First-principles data

Within PBEsol ΔSCF on r²SCAN+rVV10 geometries, a Cl atom (in Cl3W; bonded to W, and to 2 Mo of the surface; Cl-W 2.44 Å, Cl-surface Mo 2.60 to 2.65 Å) of the adsorbed product of the step WCl4* → WCl3* + Cl* (earlier: WCl5 dissociates at its bond to Cl) on adsorbate-free Mo(110) (adsorption density 0.89 nm⁻²) (remark: its lab check passed, but had no case like this; the product may have lower forms) is found to have a core-level Cl 2p3/2 binding energy (from the Fermi level, calibrated to one measured line) of 199.75 eV.

A Cl atom (in ClH2Si; bonded to Si; accepting an H bond from O) of the adsorbed product of the step O-H* + SiH2Cl2 → O-SiH2Cl* + HCl on hydroxylated α-Al2O3(0001), with 15.3 bridging OH per nm² (coverage 0.73 per nm²) was studied in PBEsol ΔSCF on r²SCAN+rVV10 geometries (remark: its lab check passed, but had no case like this; the product may have lower forms), where its core-level Cl 2p3/2 binding energy (from the vacuum level of the adsorbate-free surface, calibrated to one measured line) equals 204.27 eV.

A Cl atom (bonded to 3 Cu of the surface; one of 2 alike) of reacted InCl3 (split into ClIn (on Cu) and 2 × Cl (on Cu)) on adsorbate-free Cu(111) (adsorption density 1.14 nm⁻²) was studied in PBEsol ΔSCF on r²SCAN+rVV10 geometries (remark: its lab check passed, but had no case like this; other products may be lower), where its core-level Cl 2p3/2 binding energy (from the Fermi level, calibrated to one measured line) equals 198.34 eV.

A Cl atom (bonded to P; one of 3 alike) of intact adsorbed PCl3 on clean NiAl(110) (adsorption density 1.08 nm⁻²) was studied in RPBE ΔSCF on r²SCAN+rVV10 geometries (remark: its lab check passed, but had no case like this; at best metastable, as a reacted form is lower), where its core-level Cl 2p3/2 binding energy (from the Fermi level, calibrated to one measured line) equals 199.06 eV.

A Cl atom (bonded to W) of intact adsorbed WOCl4 on pristine (010) facet of Pnma NiSi (smallest lattice constant b) (adsorption density 0.89 nm⁻²) was studied in PBEsol ΔSCF on r²SCAN+rVV10 geometries (remark: its lab check passed, but had no case like this; the thin slab distorts; the surface is metastable, as it has a lower form; at best metastable, as a reacted form is lower; a charge-transfer final state, so the main line may lie higher), where its core-level Cl 2p3/2 binding energy (from the Fermi level, calibrated to one measured line) equals 198.02 eV.

Within PBEsol ΔSCF on r²SCAN+rVV10 geometries, a Cl atom (in Cl3Si; bonded to Si, and to Ir of the surface) of reacted Si2Cl6 (split into Cl2Si (on Ir and O), Cl3OSi (with O from the slab, on Ir) and Cl (on Ir)) on Ir(111), with a quarter layer of O in fcc hollows (2×2) (coverage 0.98 per nm²) (remark: its lab check passed, but had no case like this; other products may be lower) is found to have a core-level Cl 2p3/2 binding energy (from the Fermi level, calibrated to one measured line) of 199.57 eV.

A Cl atom (bonded to Hf of the surface) of reacted HCl (split into Cl (on Hf) and H (on O)) on bare m-HfO2(-111) surface (adsorption density 0.76 nm⁻²) was studied in HSE06 ΔSCF on r²SCAN+rVV10 geometries (remark: its lab check passed, but had no case like this; other products may be lower), where its core-level Cl 2p3/2 binding energy (from the vacuum level of the adsorbate-free surface, calibrated to one measured line) equals 203.40 eV.

A Cl atom (bonded to Si of the surface; one of 2 alike) of reacted WOCl4 (split into Cl2OW (on Si) and 2 × Cl (on Si)) on clean (100) surface of silicon with p(2×2) ordering of buckled dimers (adsorption density 0.85 nm⁻²) was studied in HSE06 ΔSCF on r²SCAN+rVV10 geometries (remark: its lab check passed, but had no case like this; other products may be lower), where its core-level Cl 2p3/2 binding energy (from the vacuum level of the adsorbate-free surface, calibrated to one measured line) equals 203.96 eV.

Within HSE06 ΔSCF on r²SCAN+rVV10 geometries, a Cl atom (bonded to Cl, and to Zn of the surface) of intact adsorbed Cl2 on bare a-InGaZnO4 surface (adsorption density 0.86 nm⁻²) (remark: its lab check passed, but had no case like this; one small patch, and a learned potential made the glass; partly dissociated, with a bond stretched by over 18%; at best metastable, as a reacted form is lower) is found to have a core-level Cl 2p3/2 binding energy (from the vacuum level of the adsorbate-free surface, calibrated to one measured line) of 204.58 eV.

Within PBEsol ΔSCF on r²SCAN+rVV10 geometries, a Cl atom (bonded to 3 Pt of the surface) of reacted SiMe3Cl (split into C3H9Si (on Pt) and Cl (on Pt)) on adsorbate-free Pt(111) (adsorption density 0.94 nm⁻²) (remark: its lab check passed, but had no case like this; other products may be lower) is found to have a core-level Cl 2p3/2 binding energy (from the Fermi level, calibrated to one measured line) of 198.57 eV.

Within PBEsol ΔSCF on r²SCAN+rVV10 geometries, a Cl atom (bonded to Nb; Cl-Nb 2.36 Å; one of 4 alike) of intact adsorbed NbCl5 on α-cristobalite SiO2(101) with 4.9 single silanols per nm² (coverage 0.61 per nm²) (remark: its lab check passed, but had no case like this) is found to have a core-level Cl 2p3/2 binding energy (from the vacuum level of the adsorbate-free surface, calibrated to one measured line) of 204.65 eV.

Within PBEsol ΔSCF on r²SCAN+rVV10 geometries, a Cl atom (in ClMoO2; bonded to Mo, and to Ga of the surface) of the adsorbed product of the step MoO2Cl2 → MoO2Cl* + Cl* on bare β-Ga2O3(010) (coverage 0.73 per nm²) (remark: its lab check passed, but had no case like this; the surface is metastable, as it has a lower form; the product may have lower forms) is found to have a core-level Cl 2p3/2 binding energy (from the vacuum level of the adsorbate-free surface, calibrated to one measured line) of 205.10 eV.

A Cl atom (in ClH2Si; bonded to Si) of reacted SiH2Cl2 (split into ClH2Si (on Ge) and Cl (on Ge)) on clean (100) surface of germanium with p(2×2) ordering of buckled dimers (adsorption density 0.78 nm⁻²) was studied in HSE06 ΔSCF on r²SCAN+rVV10 geometries (remark: its lab check passed, but had no case like this; other products may be lower), where its core-level Cl 2p3/2 binding energy (from the vacuum level of the adsorbate-free surface, calibrated to one measured line) equals 204.34 eV.

A Cl atom (bonded to H, and to Ru of the surface; donating an H bond to O) of intact adsorbed HCl on (0001) face of ruthenium with 25% of its hcp hollows filled by oxygen in a 2×2 superstructure (adsorption density 0.99 nm⁻²) was studied in r²SCAN ΔSCF on r²SCAN+rVV10 geometries (remark: at best metastable, as a reacted form is lower), where its core-level Cl 2p3/2 binding energy (from the Fermi level, calibrated to one measured line) equals 200.36 eV.

A Cl atom (bonded to Al, and to Rh of the surface; one of 2 alike) of intact adsorbed AlCl3 on adsorbate-free Rh(111) (adsorption density 1.01 nm⁻²) was studied in r²SCAN ΔSCF on r²SCAN+rVV10 geometries (remark: its lab check passed, but had no case like this; at best metastable, as a reacted form is lower), where its core-level Cl 2p3/2 binding energy (from the Fermi level, calibrated to one measured line) equals 198.52 eV.

Within r²SCAN ΔSCF on r²SCAN+rVV10 geometries, a Cl atom (bonded to Si; one of 3 alike) of gaseous trichlorosilane (SiHCl3) (isolated molecule) is found to have a core-level Cl 2p3/2 binding energy (from the vacuum level, calibrated to one measured line) of 206.60 eV, a core-level Cl 2p3/2 binding-energy shift (relative to Cl bonded to H in gaseous HCl) of -0.79 eV, an initial-state part of the Cl 2p3/2 shift (relative to Cl bonded to H in gaseous HCl) of 0.25 eV and a final-state (screening) part of the Cl 2p3/2 shift (relative to Cl bonded to H in gaseous HCl) of -1.04 eV.